First-principles data

Within PBE, a neutral missing Nb atom in a sheet of niobium dioxide (biaxial ε∥ = +1%, cell size 36 atoms, Nb-rich chemical potentials) is found to have a formation energy of 1.62 eV.

Within rev-vdW-DF2, a (111)-oriented surface of HfRh3 [Pm-3m] (11.2 Å thin film) is found to have a work function of 4.84 eV.

A (001)-oriented surface of ZrTi2N3 [Immm] (9.3 Å thin film) was studied in rev-vdW-DF2, where its density of states at the Fermi level equals 0.351 states/eV per atom.

In3Ag [I4/mmm] was studied in PBE, where its density of states within about 0.4 eV of the Fermi level equals 0.427 states/eV per atom.

A neutral missing O atom (site 2 of 3) in silica [I-4m2] (O-rich limit, 30-atom supercell) was studied in PBEsol, where its formation energy equals 5.72 eV.

Within PET-OMAD-S (machine-learned potential), a (100)-oriented surface of Hf4AuCu [C2/m] (22.9 Å thin film) is found to have a surface energy of 2.42 J/m2.

Ni2GeSi [Pmc21] was studied in SevenNet-0 (machine-learned potential) (remark: without LO-TO splitting), where its highest zone-center phonon equals 336 cm-1.

Within r2SCAN, a La dopant on a Ti site in 1T-titanium diselenide (substitution level 1/9) (remark: doubtful: it includes the strain energy of another functional's geometry) is found to have a substitution energy of 0.11 eV.

A (11-20)-oriented surface of CdZnS2 [R3m] (8.0 Å thin film) was studied in LDA, where its ionization potential equals 6.32 eV.

Within MACE-MPA-0 (machine-learned potential), BaSrZn2O2S2 [Amm2] is found to have a formation energy of -1.84 eV/atom.

A (001)-oriented surface of fcc titanium (16.2 Å thin film) was studied in r2SCAN, where its calculated band gap equals 0.00 eV. In the lab, bulk Ti (P63/mmc) shows a band gap of 0 eV (a metal, no gap).

A (010)-oriented surface of FeNiB2 [Amm2] (4.3 Å thin film) was studied in PBEsol, where its work function equals 4.83 eV.

Within PBEsol, a (100)-oriented surface of Nb3B2 [P4/mbm] (6.2 Å thin film) is found to have a density of states within about 0.2 eV of the Fermi level of 0.859 states/eV per atom.

Within PBEsol, a neutral O interstitial in Al2GaBNP3 [Amm2] (32-atom cell) is found to have a calculated widest gap near the Fermi level of 0.308 eV and a calculated gap between filled and empty levels of 0.308 eV.

Within HSE06@PBE, a (100)-oriented surface of monoclinic GaAlO3 [C2/m] (5.8 Å thin film) is found to have an ionization potential of 8.09 eV.

Neutral interstitial S in Sb4S3Te3 [P-1] (30-atom supercell) was studied in PBEsol, where its largest shift of a host atom equals 0.276 Å.